{"formula": "one Ir atom on free-standing graphene with a divacancy whose 4 rim atoms are replaced by O", "xc": "r2SCAN+rVV10", "remark": "this method missed its lab check", "energy relative to the free atom (at the transition state for passing through) [eV]": -0.89, "energy relative to bulk Ir (at the transition state for passing through) [eV]": 6.70, "energy relative to an adatom on the pristine sheet (at the transition state for passing through) [eV]": 0.30}
{"formula": "hexagonal tantalum heminitride", "sg": "P-31m", "xc": "rev-vdW-DF2", "shortest N-N distance [Å]": 3.056, "shortest N-Ta distance [Å]": 2.144, "shortest Ta-Ta distance [Å]": 3.010}
{"formula": "Zn at the Σ5 (210)[001] symmetric tilt grain boundary in fcc Cu", "case": "substituting for Cu, 7.0 solute atoms per nm²", "xc": "PBEsol + Landauer transport", "remark": "the same calculation in r2SCAN missed its lab check on pure metals' clean boundaries; may not be converged", "specific resistance added to the clean boundary's [fΩ m²]": -0.005, "specific resistance [fΩ m²]": 0.134, "mean electron reflection probability [%]": 13.4, "Landauer conductance per area [×10¹⁵ S/m²]": 1.004}
{"formula": "step with initial state cyclo[C(C(CH3)2)CHCHC(CH2)CHCH]* and final state cyclo[C(C(CH2)(CH3))CHCHC(CH2)CHCH]* + H* on Ru (0001)", "xc": "RPBE//rev-vdW-DF2", "activation barrier from the adsorbed reactant [eV]": 0.58, "energy of the transition state relative to the gas-phase reactant [eV]": -0.96}
{"formula": "elementary step Mo(NH3)Cl* → Mo(NH2)Cl* + H* on β-Mo2N(001) (Mo/N termination)", "xc": "rev-vdW-DF2", "N-H distance in the transition state (breaking bond) [Å]": 1.33, "magnitude of the transition state's imaginary frequency (rigid slab) [cm-1]": 1118, "net Bader charge on the adsorbate in the transition state [e]": -0.39, "zero-point correction to the forward barrier [eV]": -0.16}
{"formula": "bare W(110) versus hydroxylated monoclinic ZrO2(-111), with 4.5 bridging OH per nm²", "case": "initial uptake of tetrakis(dimethylamido)hafnium after the inhibitor bis(dimethylamino)dimethylsilane (100 Pa; a full layer wherever it stays), precursor at 10 Pa", "xc": "transition-state theory on rev-vdW-DF2//r2SCAN+rVV10 (no better than guessing on published processes)", "remark": "this method missed its lab check on sticking probabilities; first steps on ideal surfaces, not a film's selectivity; this approach missed its lab check on selectivity; uptake on W(110) may be too high; uptake on ZrO2 may be too low", "log10 of the uptake rate on W(110) over that on ZrO2 (150 °C)": 34.6}
{"formula": "quartz (silicon(IV) oxide)", "sg": "P3221", "case": "Ge–vacancy complex (Ge_Si–V_Si), charge 0, atom: O with 2 O at 1.45 to 1.46 Å, part of the defect", "xc": "r2SCAN ΔSCF", "remark": "such values missed their lab check; less sure, as charge may have moved towards the hole", "core-level O 1s binding-energy shift (relative to the perfect crystal) [eV]": 2.96, "final-state (screening) part of the O 1s shift (relative to the perfect crystal) [eV]": -0.77}
{"formula": "OH⁻-induced cleavage in water of the Si-Si bond in the SiF-Si dimer of a silicon cluster model (a nine-atom Si(100) cage plus H caps)", "case": "3 further explicit waters, etchant at 1 mol/L, associative path", "xc": "PBE0-D3(BJ)/SMD//B3LYP-D4", "remark": "this method missed its lab check", "Gibbs energy barrier at 25 °C (largest rise from the reactants or any minimum reached first) [kJ/mol]": 42.4, "log10 of the Eyring rate per bond in s⁻¹ (25 °C, 1 mol/L of etchant)": 5.4}
{"formula": "Sb(NMe2)3 adsorbed on hydroxylated α-Al2O3(0001), with 15.3 bridging OH per nm²", "case": "coverage 0.73 per nm², intact", "xc": "r2SCAN+rVV10", "net Bader charge on the adsorbate [e]": 0.05, "vacuum level shift on adsorption [eV]": -0.10}
{"formula": "gaseous Zn(CH2tBu)Cl", "case": "name: chloro(neopentyl)zinc", "xc": "B2GP-PLYP-D3(BJ)//ωB97X-D3(BJ)", "vertical ionization energy [eV]": 9.95}
{"formula": "interstitial H near the interface of nitrided SiO2 on the polar faces of 4H-SiC", "case": "1.5 Å into the amorphous SiO2 from interface 1, the Si face, (0001), of 4H-SiC against nitrided SiO2, bonded to 1 C at charge +2, bonded to 1 C at charge -1, Fermi level at the VBM of 4H-SiC, against H2 molecules", "xc": "HSE06", "remark": "one site in one model; includes a wider rearrangement of the stack; not converged with the cell's size; not checked against measurements", "formation energy (charge +1) [eV]": -2.45}
{"formula": "the reaction SiH2F2* → SiHF2* + H* on Si-terminated CoSi2(111)", "xc": "rev-vdW-DF2", "remark": "not checked against measurements", "reaction energy (each species adsorbed separately) [eV]": -0.98}